Simulation summary

one sodium atom on free-standing monolayer 1H-WSe2 with oxygen in place of one selenium of the upper face, relaxed adsorption geometry, approach from above by r2SCAN+rVV10 (remark: the spin state depends on the k-mesh) → atomic moment of sodium by Hirshfeld analysis 0.00 μB, total spin magnetic moment 1 μB